Computed values

1. Ti2Sm2O5S2 in #139, interstitial hydrogen atom (H_i): r2SCAN with HSE06 band edges (remark: further charges may be stable; 4f levels left out) (+/-) thermodynamic transition level below the conduction band edge 0.05 eV
2. PtSrGe2 in #63: r²SCAN electric field gradient (EFG) V_zz at platinum nuclei -8.52 ×10²¹ V/m², Pt quadrupolar asymmetry parameter η_Q 0.82
3. RuLa3I3 in #11, conduction electrons: r2SCAN + spin-orbit coupling (remark: The undoped crystal's own electrons and holes change the coefficient by 10 μV/K or more up to 10²⁰ per cm³ at 300 K, up to 10²¹ at 600 K and up to 10²¹ at 900 K, and the second set's often at heavier doping and lower temperature too. Those values, of which some even have their sign reversed, hang on the overlap, and on giving electrons and holes the same relaxation time. r2SCAN can close a real gap) maximum S²σ/τ at 900 K 2.5 ×10¹⁰ W/(m K² s)
4. Y3Ir2Al9 in Immm, 193Ir Mössbauer spectrum: r²SCAN electric quadrupole splitting at the iridium nucleus 2.75 mm/s, electric field gradient (EFG) V_zz at iridium nuclei 15.5 ×10²¹ V/m², Ir quadrupolar asymmetry parameter η_Q 0.97
5. Ga5Y3O12 in #230, at 600 K: r²SCAN lattice thermal conductivity 4.5 W m-1 K-1, k_L (no isotope scattering) 4.5 W m-1 K-1, lattice thermal conductivity at a crystallite size of 100 nm 3.1 W m-1 K-1, lattice contribution to the thermal diffusivity 1.4 mm²/s, constant-volume heat capacity 3.31 MJ/(m³ K), heat-capacity-weighted phonon–phonon linewidth in per cent of frequency 4.0
6. h-BN in #194, vacancy-carbon pair (V_N–C_N): HSE06 (remark: C_N–v_N(0) is lower with its parts further apart) binding energy for C_N′ + V_N^{•} ⇌ (C_N–V_N)^{×} (energy released on pairing) 1.55 eV
7. Al2RuMn in #123: r2SCAN + spin-orbit coupling Mn orbital moment for magnetization along the b axis 0.027 μ_B, Mn orbital magnetic moment (spin quantization axis along a) 0.020 μ_B
8. Ti2Co2IrPtZn2 in P-4m2: r²SCAN magnitude of e²qQ/h at the Ir site 32.2 MHz, highest Ir NQR frequency 16.1 MHz
9. Au2Rb4SbP in #38, 197Au Mössbauer resonance: r2SCAN+rVV10 electric quadrupole splitting at the gold nucleus -5.76 mm/s, electric field gradient (EFG) V_zz at gold nuclei -54.3 ×10²¹ V/m², Au quadrupolar asymmetry parameter η_Q 0.04
10. Pt3IrBa2Ge4 in #115, 193Ir Mössbauer resonance: r²SCAN electric quadrupole splitting at the iridium nucleus -0.32 mm/s
11. ZnAu6Cr in #123: r2SCAN + spin-orbit coupling Cr orbital moment for magnetization along the c axis -0.031 μ_B, Cr orbital magnetic moment (spin quantization axis along a) -0.022 μ_B
12. SrCu2O2 in I41/amd, on the r2SCAN structure: G₀W₀@r2SCAN computed direct gap E_g^dir 3.25 eV; vs experimental value: band gap 3.2 eV (p-type)
13. Fe5Cr in #65: r2SCAN + spin-orbit coupling magnetocrystalline anisotropy energy per unit volume 0.32 MJ/m³, magnetocrystalline anisotropy (MCA) 0.023 meV per magnetic atom, anisotropy field 0.47 T, magnetic hardness parameter κ 0.37, theoretical maximum energy product 463 kJ/m³
14. junction between In0.625Ga0.375P0.875Sb0.125 and ZnTe0.25Se0.75 on a (110) ZnTe0.25Se0.75 substrate: HSE06 + spin-orbit coupling (remark: this method failed a lab check: barrier for electrons) conduction band offset (ZnTe0.25Se0.75 relative to In0.625Ga0.375P0.875Sb0.125) 0.171 eV
15. CrAg2Rb3F9 in #164: HSE06 magnitude of the largest Cr magnetic moment within atomic spheres 2.59 μ_B, magnitude of the largest Ag magnetic moment within atomic spheres 0.33 μ_B, magnitude of the largest F magnetic moment within atomic spheres 0.20 μ_B
16. Cu3IrCa2Ge4 in #115: r²SCAN elastic constant C12 58.3 GPa